{"formula": "HgAlGaSe4", "sg": "I-4", "xc": "DFT (PBEsol)", "formation enthalpy [eV per atom]": -0.58}
{"formula": "MgZn3Se4", "sg": "R3m", "xc": "revTPSS", "remark": "doubtful: it includes the strain energy of another functional's geometry", "formation enthalpy [eV per atom]": -0.79}